Simulation summary

formula & space group & measured & method & result \\
\hline
monoclinic Sr$_2$SnVO$_6$ & P2$_1$/c & - & r2SCAN+U & electric field gradient V$_{zz}$ at V 6.43 ×10²¹ V/m²; (V$_{xx}$ − V$_{yy}$)/V$_{zz}$ at the V site 0.12; absolute value of the nuclear quadrupole coupling constant of vanadium 8.09 MHz; position of the highest-frequency peak in the vanadium NQR spectrum 1.73 MHz \\
monoclinic K$_3$SnSe$_3$ & P2$_1$/c & K3SnSe3 (monoclinic): density = 3.395 g/cm³ (203 K, X-ray density) & r2SCAN+rVV10 & energy above the convex hull 0.0 meV atom⁻¹; crystal binding energy relative to isolated atoms 3.23 eV/atom; volumetric mass density 3.42 g/cc; DFT+SOC formation energy -1.179 eV/atom \\
tetragonal RhGa$_3$ & P4$_2$/mnm & - & r2SCAN meta-GGA & bulk resistivity times mean free path along the axis where the product is largest 79.5 ×10⁻¹⁶ Ω m² \\
Ni3Pt4B2 & C2/m & - & r2SCAN meta-GGA & N(E$_F$) 0.51 per eV per atom \\
monoclinic C$_{10}$H$_{22}$N$_2$O & C2/c & - & r2SCAN+rVV10 shifted to the HSE06 gap & static index of refraction (electronic only) 1.60; optical dielectric constant 2.57; real part of the complex refractive index at 589 nm 1.62; Δn (long-wavelength limit) 0.012; refractive-index anisotropy at 589 nm 0.013; constringence 65 \\
Sr4Pt3Bi8 & P-4m2 & - & r2SCAN+rVV10 & calculated band-gap energy (incl. SOC) 0.00 eV \\
tetragonal YMoMnSi$_2$ & I-4m2 & - & r2SCAN meta-GGA & formation energy -0.58 eV/atom \\
triclinic C$_2$H$_7$O$_2$N$_3$ & P-1 & - & r2SCAN+rVV10 & mean C Bader volume 7.4 Å3; mean H Bader volume 4.2 Å3; mean O Bader volume 15.4 Å3; mean N Bader volume 10.2 Å3 \\
Eu6SeO12 & R-3 & - & r2SCAN meta-GGA & cell volume per atom 14.0 Å³ per atom \\
monoclinic PtCu$_2$Au$_3$ & C2/m & - & r2SCAN meta-GGA & calculated bandgap 0.00 eV \\
monoclinic AgPd$_4$O$_8$ & C2/m & - & r2SCAN meta-GGA & cell volume per atom 13.9 Å³ per atom \\
Bi2Pd3RhO8 & P-1 & - & r2SCAN meta-GGA & bulk modulus 114 GPa \\
monoclinic MnPaTiO$_6$ & C2/c & - & r2SCAN+U & cell volume per atom 12.2 Å³ per atom \\
tetragonal Zr$_4$Co & I4/m & - & r2SCAN + SOC & spin magnetization 0.15 T \\
příbramite (copper antimony diselenide) & - & - & r2SCAN+rVV10 & electron band mass 0.50 mₑ \\
monoclinic Zr$_2$TiSe$_6$ & C2/m & - & r2SCAN+rVV10 & bulk modulus 35 GPa \\